First-principles data

compound  symmetry  method  birefringence  refractive index  observed
chalcopyrite As2BeSi  No. 122  r2SCANh, of the electrons alone, at long wavelengths  0.016  3.025  -
Al5Ga6MgNb3O24  No. 8  r2SCAN, of the electrons alone, at long wavelengths  0.625  2.110  -
Ba2O12Ta2TiW  No. 143  r2SCANh, of the electrons alone, at long wavelengths  0.256  1.925  -
Cu2MgO4Ti  No. 10  r2SCAN+U, of the electrons alone, at long wavelengths  0.168  2.420  -
AuCs2O4P  No. 12  r2SCAN, of the electrons alone, at long wavelengths  0.323  1.741  -
GeSiAs2  P2/m  r2SCAN, of the electrons alone, at long wavelengths  0.383  2.638  -
rhombohedral lanthanum aluminate  -  r2SCANh, of the electrons alone, at long wavelengths  0.014  2.052  refractive index 2 (single crystal, at 611 nm)
Ba3CdO12Ti4  No. 229  HSE06, of the electrons alone, at long wavelengths  0.000  2.358  -
TiGeO4  P2/c  r2SCAN, of the electrons alone, at long wavelengths  0.123  2.345  -
Au2BaO4  No. 88  r2SCANh, of the electrons alone, at long wavelengths  0.324  2.333  -
LaN2O4SrTaZr  No. 4  HSE06, of the electrons alone, at long wavelengths  0.050  2.336  -
NaO32ScTi15  No. 25  B3LYP, of the electrons alone, at long wavelengths  0.730  1.931  -
Sr3LaP3  R3c  r2SCAN, of the electrons alone, at long wavelengths  0.063  2.929  -
CaHgO6Ti2  No. 63  r2SCANh, of the electrons alone, at long wavelengths  0.105  2.454  -
orthorhombic antiperovskite Ba3GeO  -  r2SCAN, of the electrons alone, at long wavelengths  0.043  3.691  -
ZnAs2  Pna21  r2SCANh, of the electrons alone, at long wavelengths  0.148  3.126  -
gallium tantalate  No. 65  r2SCAN, of the electrons alone, at long wavelengths  0.295  2.163  -
InN6Pa3  No. 36  r2SCANh, of the electrons alone, at long wavelengths  0.031  2.967  -
GePbTe2  No. 160  r2SCAN, of the electrons alone, at long wavelengths  0.150  5.535  -
disodium cyanamide  No. 12  r2SCAN, of the electrons alone, at long wavelengths  0.317  1.626  -
C5Ga2Mg2N10  No. 2  r2SCANh, of the electrons alone, at long wavelengths  0.406  1.776  -
copper tantalum selenide  No. 215  B3LYP, of the electrons alone, at long wavelengths  0.000  2.317  -
CrMoO6  No. 14  r2SCAN, of the electrons alone, at long wavelengths  0.464  1.993  -
N-niobium pentoxide  -  HSE06, of the electrons alone, at long wavelengths  0.098  2.115  Nb2O5 (B, C2/c): refractive index 2.64 (at 632.8 nm)
ordered Ga0.5Al0.5F3  No. 148  r2SCAN, of the electrons alone, at long wavelengths  0.004  1.438  -
GeO4W  No. 113  r2SCANh, of the electrons alone, at long wavelengths  0.528  2.526  -
scandium niobate  No. 109  r2SCAN, of the electrons alone, at long wavelengths  0.069  2.281  -
strontium metasilicate  No. 221  r2SCAN0, of the electrons alone, at long wavelengths  0.000  1.855  SrSiO3 (monoclinic): refractive index 1.599 (at 589 nm, smaller of two listed indices)
β-vanadium pentoxide  -  r2SCAN, of the electrons alone, at long wavelengths  0.633  2.472  V2O5 (Pmmn): refractive index 2.42
CaLi2Sn2Te4  No. 166  r2SCAN, of the electrons alone, at long wavelengths  0.369  3.227  -
AlB2MoO6  No. 148  HSE06, on the structure from r2SCAN+U, of the electrons alone, at long wavelengths  0.098  1.882  -
AlLi5Mg2P4  No. 121  r2SCAN, of the electrons alone, at long wavelengths  0.031  2.520  -